NiScY$_2$ [Pnma] / r²SCAN / density: 4.78 g/cm³ / energy above competing phases: 35 meV/atom / cohesive energy: 4.43 eV/atom / states at Fermi level: 1.11 per eV per atom
beryllium phosphate [Fdd2] / HSE / volume: 9.9 Å³/atom
Au$_2$SiTe$_3$ [Cc] / HSE / computed least direct gap: 1.55 eV / computed band gap with spin-orbit coupling: 1.46 eV / density: 7.59 g/cm³ / energy above competing phases: 45 meV/atom
V2O5 [P4mm], (001) surface / r²SCAN (remark: may be polar) / surface energy: 0.16 J/m2